Calculated properties

compound & symmetry & case & method & remark & result & experiment \\
\hline
GeSnSiN$_4$ & Pm & - & GGA-PBEsol & - & mean distance from Si to its 4 nearest neighbours 1.766 Å; mean distance from Sn to its 4 nearest neighbours 2.017 Å & - \\
HfO$_2$ (hafnium oxide) & Pbca & (001) slab, 10.1 Å film & r²SCAN & - & calculated band gap 3.81 eV & bulk HfO2 (amorphous): band gap = 5.7 eV (electron energy loss spectroscopy) \\
TlYS$_2$ (thallium yttrium sulfide) & R$\bar{3}$m & (11$\bar{2}$0) slab, 4.0 Å film & SevenNet-0 (machine-learned potential) & - & surface energy 0.43 J/m² & - \\
Hg$_3$B$_2$O$_6$ & R$\bar{3}$c & sheet, 1 layer & DFT-LDA & - & calculated band gap 3.70 eV & - \\
TiSiO$_4$(010) slab & Cmmm & 9.5 Å film & r²SCAN & doubtful: it includes the strain energy of another functional's geometry & surface energy 1.40 J/m² & - \\
intermetallic Ti$_2$TaNbRu$_4$ & P4/mmm & - & GGA-PBE & - & density of states within about 0.4 eV of the Fermi level 0.830 states/eV per atom & - \\
Y$_2$Sc$_4$InGaN$_8$ & Pm & - & GGA-PBEsol & - & volume 11.9 Å³ per atom & - \\
TiSe (titanium selenide) & Pnma & (100) slab, 12.8 Å film & DFT-LDA & - & work function 4.97 eV & - \\
GaAlAsP & Pm & - & GGA-PBEsol & - & static dielectric constant 12.4 & - \\
CdZnCl$_4$ (cadmium zinc chloride) & C2/m & - & PBEsol+D3(BJ) & without LO-TO splitting & highest zone-center phonon frequency 257 cm⁻¹ & - \\
intermetallic PbSnBi$_2$ & P3m1 & - & GGA-PBE & doubtful & mean Fermi velocity 5.446 10⁵ m/s & - \\
MgSiO$_3$ & C2/m & - & revPBE+D3(BJ) & - & calculated band gap 4.45 eV & MgSiO3 (enstatite, Pbca): band gap = 8.8 eV (300 K, normal-incidence specular reflectance) \\
AlInN2 & R-3m & neutral In-on-Al antisite, 28-atom cell & GGA-PBEsol & - & mean outward shift of the defect site's first shell of neighbours 0.123 Å; largest shift of a host atom 0.123 Å & - \\
Ta2Se8I & I422 & Te substituting for I, 1 in 4 & r²SCAN & doubtful: it includes the strain energy of another functional's geometry & substitution energy 1.50 eV & - \\
SnC (tin carbide) & P6$_3$mc & Sn$_\text{C}$[0] defect (site 1 of 3), 36-atom cell, Sn-rich & GGA-PBEsol & - & formation energy 3.92 eV & - \\
AgPS$_3$(110) slab & C2/m & 22.6 Å film & GGA-PBE & - & mean distance to the nearest neighbour 2.151 Å; distance between the film's outermost nuclei 20.53 Å; shortest distance between two atoms 1.993 Å & - \\